PBEsol gives Sr2Ca2Si3GeN4 (space group Pm) an average Ge nearest-neighbor distance of 1.859 Å and an average Si nearest-neighbor distance of 1.713 Å.

PBEsol gives Si4CSn2Ge (space group Cm, no. 8) an average Ge nearest-neighbor distance of 2.372 Å and an average Sn nearest-neighbor distance of 2.344 Å.